Simulation summary

Within PBEsol, InGaAlN3 (Cm) (remark: doubtful) is found to have a hole mass (harmonic mean over directions) of 0.493 m_e.
Within r2SCAN+rVV10, GaAlSb2 (Cm) is found to have a hole mass (harmonic mean over directions) of 0.173 m_e.
Within WC, ordered ScIn0.5Ga0.5O3 (P-3m1, trigonal) is found to have a hole mass (harmonic mean over directions) of 0.678 m_e.
Within LDA, Ge3N4 (P31c, trigonal) ((0001) in-plane biaxial strain of +1.5%) (remark: doubtful) is found to have a hole mass (harmonic mean over directions) of 1.309 m_e and an energy relative to the unstrained cell of 5.772 meV/atom.
ordered CuI0.25Cl0.75 (P-43m, cubic) ((111) in-plane biaxial strain of -3%) was studied in GLLB-SC, where its hole mass (harmonic mean over directions) equals 0.892 m_e.
ScInGaN3 (P3m1, trigonal) was studied in SCAN (remark: doubtful), where its hole mass (harmonic mean over directions) equals 0.675 m_e.
Within WC, InGaAl2N4 (Pm) (-1% biaxial strain in the (001) plane) is found to have a hole mass (harmonic mean over directions) of 0.550 m_e.
Within r2SCAN, Al2S2Te (I41md, tetragonal) (fixed Ga2S2Te cell) is found to have a hole mass (harmonic mean over directions) of 1.767 m_e.
ordered Mg0.75Zn0.25O (C2/m, monoclinic) (under +6.75% shear between [100] and [010]) was studied in PBEsol (remark: doubtful), where its hole mass (harmonic mean over directions) equals 1.242 m_e.
Within GFN1-xTB (tight binding), AlB7N8 (Fmm2, orthorhombic) (external pressure of 0.5 GPa) (remark: doubtful) is found to have a hole mass (harmonic mean over directions) of 1.025 m_e.
Within rev-vdW-DF2, ordered Sn0.25Ge0.75Se0.75Te0.25 (Pm, monoclinic) is found to have a hole mass (harmonic mean over directions) of 0.351 m_e.
Within GFN1-xTB (tight binding), Ti3GeO8 (Cm, monoclinic) (remark: doubtful: it relaxed to a cell whose proportions differ from the given one's by over 8%) is found to have a hole mass (harmonic mean over directions) of 1.157 m_e.
Within r2SCAN, Ba2SrTi3O9 (Cmmm, orthorhombic) (external pressure of 12 GPa) (remark: doubtful) is found to have a hole mass (harmonic mean over directions) of 1.135 m_e.
ordered PbZr0.5Ti0.5O3 (Imm2, orthorhombic) (under +0.75% shear between [001] and [010]) was studied in PBE, where its hole mass (harmonic mean over directions) equals 0.526 m_e.
Within PBE+D3(BJ), LiCH3S3 (Pna21, orthorhombic) is found to have a hole mass (harmonic mean over directions) of 2.568 m_e.
Li2TiWO6 (R3, rhombohedral) was studied in RPBE, where its hole mass (harmonic mean over directions) equals 1.936 m_e.
Within PBE, BAl3N4 (P3m1) is found to have a hole mass (harmonic mean over directions) of 0.761 m_e.
Within PBEsol, HfZr3O8 (Pmm2) (remark: doubtful) is found to have a hole mass (harmonic mean over directions) of 1.503 m_e.
SiO2 (C2/c, monoclinic) ([001] axis strained by +3%, remaining dimensions unchanged) was studied in revPBE+D3(BJ) (remark: doubtful), where its hole mass (harmonic mean over directions) equals 1.918 m_e.
Within optB86b-vdW, LiSbO3 (R-3, rhombohedral) (remark: doubtful) is found to have a hole mass (harmonic mean over directions) of 3.493 m_e.
Within PBE, Sc4InB2N7 (Cm, monoclinic) ((001) in-plane biaxial strain of -1%) is found to have a hole mass (harmonic mean over directions) of 0.597 m_e, an energy relative to the unstrained cell of 1.915 meV/atom and a mean in-plane stress, positive in tension of -2.445 GPa.
ordered Rb0.5Li0.5O4Br (R3m, rhombohedral) was studied in LDA (remark: doubtful), where its hole mass (harmonic mean over directions) equals 3.334 m_e.
Within PBE, CaSrTi2O6 (P4mm) (+3% biaxial strain in the (001) plane) (remark: doubtful) is found to have a hole mass (harmonic mean over directions) of 1.289 m_e.
Ba2PbTiO6 (Pmm2) was studied in revTPSS (remark: doubtful), where its hole mass (harmonic mean over directions) equals 2.142 m_e.
MgCd2SeTe2 (Cm, monoclinic) was studied in PBE, where its hole mass (harmonic mean over directions) equals 0.206 m_e.
Within LDA, ordered PbS0.25Se0.25Te0.5 (C2/m, monoclinic) (remark: doubtful: the gap is so narrow that the bands may be inverted) is found to have a hole mass (harmonic mean over directions) of 0.085 m_e.
Within r2SCAN, KBaTiNbO6 (F-43m, cubic) (remark: doubtful) is found to have a hole mass (harmonic mean over directions) of 1.363 m_e.
ordered W0.5Mo0.5Se1.5Te0.5 (Imm2, orthorhombic) was studied in PBE (remark: doubtful), where its hole mass (harmonic mean over directions) equals 0.975 m_e.
Within PBE, ordered RbTa0.5Nb0.5O3 (Fm-3m, cubic) (remark: doubtful) is found to have a hole mass (harmonic mean over directions) of 1.483 m_e.
CsLiNb2O6 (R32) was studied in PBEsol (remark: doubtful), where its hole mass (harmonic mean over directions) equals 1.529 m_e.
Within LDA (VWN), Ba2ZrPbO6 (P4/mmm, tetragonal) (+3% strain applied along the [001] axis) (remark: doubtful: the gap is so narrow that the bands may be inverted) is found to have a hole mass (harmonic mean over directions) of 1.551 m_e.
Within AM05, Pb2HfTiO6 (Amm2) is found to have a hole mass (harmonic mean over directions) of 0.547 m_e.